Simulation summary

CaLa5In6 (Cmmm) was studied in r2SCAN, where its DOS at EF equals 0.52 per eV per atom.